Task: estimate the r²SCAN molecular dynamics result for a recoiling Hf atom in HfO2 (monoclinic baddeleyite structure, axes a < b < c, β = 99°, bonded to 7 O, 192-atom cell at 0 K, kicked along [-0.6 -0.44 1], 25° from pointing at a bonded neighbour, on a line that passes 0.9 Å from the O atom 2.0 Å ahead) (remark: may be off, as a trajectory didn't conserve energy well).
Answer: greatest distance of the primary recoil atom from its original site for an initial kinetic energy of 17.2 eV 1.55 Å

Q: What does r²SCAN molecular dynamics give for the Sb primary knock-on atom (PKA) in GaSb in F-43m (PKA bonded to 4 Ga, 144-atom supercell, T = 0 K, recoil about 3° off [110] and 33° from the direction to a bonded neighbor, impact parameter 0.2 Å with the Sb atom 4.3 Å ahead)?
A: The greatest distance of the primary recoil atom from its original site for an initial kinetic energy of 6.91 eV is 1.85 Å, the greatest distance of the primary recoil atom from its original site for an initial kinetic energy of 8.29 eV is 2.14 Å, the greatest distance of the primary recoil atom from its original site for an initial kinetic energy of 9.95 eV is 2.40 Å, the greatest distance of the primary recoil atom from its original site for an initial kinetic energy of 11.9 eV is 2.64 Å, the greatest distance of the primary recoil atom from its original site for an initial kinetic energy of 14.3 eV is 2.91 Å and the greatest distance of the primary recoil atom from its original site for an initial kinetic energy of 15.7 eV is 3.09 Å.